Formula, Case, Method, Remark, Initial-state In 1s binding-energy shift (relative to its element's mean in the defect-free film) [eV], Initial-state In 1s binding-energy shift (relative to the same atom without the defect) [eV]
a-InGaZnO4, "In atom (bonded to 6 O; 2.94 Å from the defect) at interstitial H (charge +1; as a hydroxyl; nearest metals Ga at 2.3 Å, In at 2.6 Å, Ga at 2.6 Å, Zn at 2.7 Å and Ga at 2.9 Å)", DFT-r2SCAN, "not checked against measurements; a learned potential made the glass; without the cell's charged background, about 0.2 eV higher per unit of positive charge; with the core hole its sign may differ", 0.20, 0.15